Simulation summary

Compound  Symmetry  Case  Theory  Remark  Electron effective mass m* [m0]
Mg2Zn3O5  Cm  -0.5% biaxial strain in the (001) plane  r2SCAN  -  0.28
ilmenite-type MnNiO3  R-3  +1.5% uniaxial strain along [1-100]  PW91  not the ground state; doubtful  2.30
Li7TaO6  R3  +4.5% axial strain in the [0001] direction  rev-vdW-DF2  -  2.18
VCoSi  F-43m  -  r2SCAN  -  0.38
NaHHf2O5  Cm  -  BLYP  -  0.64
Pb2ZrSnO6  Pmm2  -  PBE  -  0.34
ordered Ge0.25Si0.75  P3m1  pressure: 0.5 GPa  GFN1-xTB (tight binding)  -  0.30
ordered CuIn0.5Ga0.5O2  C2/m  pressure: 7.5 GPa  LDA  -  0.46